{"compound": "Pt₃Ag₂", "space_group": "Cm", "method": "r²SCAN", "density of states at the Fermi energy [per eV per atom]": 0.85}
{"compound": "Y₆MgAl₃", "space_group": "P2₁/m", "method": "r²SCAN", "density of states at the Fermi energy [per eV per atom]": 0.80}
{"compound": "Rh₂Ir", "space_group": "I4/mmm", "method": "r²SCAN", "density of states at the Fermi energy [per eV per atom]": 1.05}
{"compound": "Sc₂Ru₂C₃", "space_group": "C2/m", "method": "r²SCAN", "density of states at the Fermi energy [per eV per atom]": 0.46}
{"compound": "La2Co2AlC", "space_group": "Immm", "method": "r²SCAN", "density of states at the Fermi energy [per eV per atom]": 0.56}
{"compound": "Y₃HfRh₄", "space_group": "P4/mmm", "method": "r²SCAN", "density of states at the Fermi energy [per eV per atom]": 0.51}
{"compound": "Sc₂Cu₂Zn₁₅", "space_group": "R3̄m", "method": "r²SCAN", "density of states at the Fermi energy [per eV per atom]": 0.36}
{"compound": "Hf5FeCo4", "space_group": "P4/mmm", "method": "r²SCAN", "density of states at the Fermi energy [per eV per atom]": 0.41}
{"compound": "Ba2Pt3Ga5", "space_group": "Ibam", "method": "r²SCAN", "density of states at the Fermi energy [per eV per atom]": 0.40}
{"compound": "ScZr2NbO", "space_group": "P4/mmm", "method": "r²SCAN", "density of states at the Fermi energy [per eV per atom]": 0.62}
{"compound": "Sc₆AuIn₃", "space_group": "P2₁/m", "method": "r²SCAN", "density of states at the Fermi energy [per eV per atom]": 0.55}
{"compound": "SrPd₄SbAs₂", "space_group": "P4/mmm", "method": "r²SCAN", "density of states at the Fermi energy [per eV per atom]": 0.41}